Calculated properties

| Formula | Symmetry | System | Method | Remark | Energy of formation [eV per atom] |
|---|---|---|---|---|---|
| TaNi4Ga | C2/m | - | optB88-vdW | doubtful: it includes the strain energy of another functional's geometry | -0.28 |
| SrRh₂Ga₂ | I4/mmm | - | PET-OMat-S (machine-learned potential) | - | -0.68 |
| Mg2Mo4NiRh5 | I4/mmm | - | MACE-MPA-0 (machine-learned potential) | - | -0.23 |
| Sc₂Rh₃Ga | P3̄m1 | - | HSE06 hybrid DFT | doubtful: it includes the strain energy of another functional's geometry | -1.24 |
| SrSn₂Se₃ | Pmc2₁ | - | HSE06 hybrid DFT | - | -0.94 |
| Mo₃Ru₅ | P6̄m2 | - | BEEF-vdW | doubtful: it includes the strain energy of another functional's geometry | 0.06 |
| NiZnAl4 | I41/amd | - | SevenNet-l3i5 (machine-learned potential) | - | -0.29 |
| V₂Se₃ | C2/m | sheet, 1L | HSE06+D3(BJ) | doubtful: it includes the strain energy of another functional's geometry | -0.63 |
| CsRbAs₃ | Fmmm | - | DFT-LDA | - | -0.49 |
| B₄AsP₃ | P4̄3m | - | LAK | - | -0.38 |
| SnBiTe₃ | P3̄1m | - | PET-OMat-S (machine-learned potential) | doubtful: it includes the strain energy of another functional's geometry | -0.17 |
| VReMoO₈ | P3m1 | - | r2SCAN+rVV10 | - | -2.06 |